Formula & Symmetry & System & Theory & Surface energy per unit area [J m⁻²] \\
\hline
GdKCs$_2$H$_6$(100) surface & Fm-3m & - & DFT-r2SCAN & 0.3 \\
SnCaTe$_2$(110) surface & P4/mmm & - & r2SCAN+rVV10 & 0.4 \\
InHgAsSe(01-15) surface & R3m & - & r2SCAN+rVV10 & 0.6 \\
Y4InN3 & P63/mmc & (10-12) surface & DFT-r2SCAN & 1.4 \\
RuOsTe4 & P21212 & (010) surface & r2SCAN+rVV10 & 1.3 \\
MgNa$_2$SiSe$_4$(001) surface & C2 & - & DFT-r2SCAN & 0.4 \\
VNa$_2$CsS$_4$(301) surface & I-42m & - & DFT-r2SCAN & 0.3 \\
SnRh$_3$Li$_2$(10-12) surface & P-3m1 & - & r2SCAN+rVV10 & 1.8 \\
Co3AlSi5 & C2/c & (100) surface, no spin & DFT-r2SCAN & 1.9 \\
ZrAgCsTe$_2$S(010) surface & P2$_1$/m & - & r2SCAN+rVV10 & 0.5 \\
Sc$_3$C$_2$(40-1) surface & C2/m & - & DFT-r2SCAN & 1.3 \\
SrCs$_2$F$_4$(110) surface & Pbam & - & r2SCAN+rVV10 & 0.3 \\
osmium digermanide (OsGe$_2$) & Cmce & (201) surface & r2SCAN+rVV10 & 1.7 \\
Sr$_2$Ba$_2$As$_3$(310) surface & I2$_1$3 & - & DFT-r2SCAN & 0.5 \\
TiTa4N3 & R-3m & (0001) surface & DFT-r2SCAN & 2.7 \\
tungsten dinitride (WN$_2$) & P6$_3$/mmc & (0001) surface & DFT-r2SCAN & 1.7 \\
LiInHfZrS6 & C2/c & (100) surface & r2SCAN+rVV10 & 0.7 \\
Be$_3$CdTe$_4$(102) surface & I-42m & - & DFT-r2SCAN & 0.3 \\
rhombohedral KNbO3 & R3m & (11-20) surface & DFT-r2SCAN & 1.0 \\
NiCo3Ge6Te6 & R-3 & (11-20) surface & DFT-r2SCAN & 0.8 \\
GeSi7C8 & P3m1 & (21-30) surface & DFT-r2SCAN & 2.7 \\
K$_5$TlC$_3$N$_6$(101) surface & P1 & - & DFT-r2SCAN & 0.2 \\
BaCHF$_2$(0001) surface & P-3 & - & r2SCAN+rVV10 & 0.1 \\
Sn$_7$Cs$_{24}$As$_2$Te$_{23}$(100) surface & P1 & - & DFT-r2SCAN & 0.2 \\